HSE06 predicts that the (001) AgZn4 surface (C2/m, monoclinic) (11.0 Å film) has a D(E) averaged from about 0.2 eV below to about 0.2 eV above EF of 0.207 states/eV per atom. HSE06 gives a (11-20) film of Sc4Pt2CuZn (about 9 Å thick ({110} on the underlying cubic axes)) a D(E) averaged from about 0.2 eV below to about 0.2 eV above EF of 0.599 states/eV per atom.